Calculated properties

[PBE0-D3(BJ)//ωB97X-D3(BJ)] gaseous V(NtBu)I3, name: (tert-butylimido)triiodovanadium (remark: not checked against measurements; the double hybrid and the other functionals disagree; probably a little low, as the bonds to iodine come out too short): EA (vertical) = 2.61 eV, vertical electron detachment energy of the anion = 3.34 eV